First-principles data

| formula | system | functional | remark | total electron-impact ionization cross section at 70 eV [Å²] | total electron-impact ionization cross section at 100 eV [Å²] | total electron-impact ionization cross section at 200 eV [Å²] | total electron-impact ionization cross section at 500 eV [Å²] | total electron-impact ionization cross section at 1000 eV [Å²] |
|---|---|---|---|---|---|---|---|---|
| gaseous ReO2Br | name: bromodioxorhenium | binary-encounter-Bethe (BEB) theory on G0W0 levels//ωB97X-D3(BJ) | not checked against measurements | 11.4 | 11.3 | 9.24 | 5.57 | 3.42 |
| gaseous CH2(SiMe3)2 | name: bis(trimethylsilyl)methane | binary-encounter-Bethe (BEB) theory on G0W0 levels//ωB97X-D3(BJ) | not checked against measurements | 29.6 | 28.2 | 21.7 | 12.4 | 7.44 |
| gaseous tBu-amd | name: the neutral radical of the N,N'-di-tert-butylacetamidinato ligand | binary-encounter-Bethe (BEB) theory on G0W0 levels//ωB97X-D3(BJ) | not checked against measurements | 32.9 | 32.0 | 25.3 | 14.8 | 8.95 |
| gaseous SiCl(OMe) | name: chloro(methoxo)silicon | binary-encounter-Bethe (BEB) theory on G0W0 levels//ωB97X-D3(BJ) | not checked against measurements | 11.3 | 10.9 | 8.56 | 4.97 | 3.00 |
| gaseous GeH(OMe)2 | name: hydridodimethoxogermanium | binary-encounter-Bethe (BEB) theory on G0W0 levels//ωB97X-D3(BJ) | not checked against measurements | 13.4 | 13.2 | 10.6 | 6.29 | 3.83 |
| gaseous BCpCl2 | name: dichloro(cyclopentadienyl)borane | binary-encounter-Bethe (BEB) theory on G0W0 levels//ωB97X-D3(BJ) | not checked against measurements | 20.4 | 19.6 | 15.3 | 8.83 | 5.32 |
| gaseous SbCl3(SMe2) | name: trichloro(dimethyl sulfide)antimony | binary-encounter-Bethe (BEB) theory on Hartree-Fock orbitals with an ωB97M-V threshold | not checked against measurements | 22.5 | 21.5 | 16.4 | 9.37 | 5.60 |
| gaseous BCl2(NC4H8) | name: dichloro(pyrrolidino)borane | binary-encounter-Bethe (BEB) theory on G0W0 levels//ωB97X-D3(BJ) | not checked against measurements | 21.3 | 20.6 | 16.2 | 9.40 | 5.67 |